{"formula": "a-SiO2 with OH coverage of 4.1 nm⁻²", "case": "C atom (in C12H28HfO4; bonded to H, O and 2 C; C-O 1.48 Å, C-C 1.51 Å) of reacted Hf(OiPr)4 (split into C9H21HfO3 (on O) and C3H7O (on Si)), adsorbate coverage of 0.34 per nm²", "xc": "r²SCAN ΔSCF on r²SCAN+rVV10 geometries", "remark": "its lab check passed, but had no case like this; one small patch, and a learned potential made the glass; the surface is metastable, as it has a lower form; other products may be lower", "core-level C 1s binding energy (from the vacuum level of the adsorbate-free surface, calibrated to one measured line) [eV]": 292.14}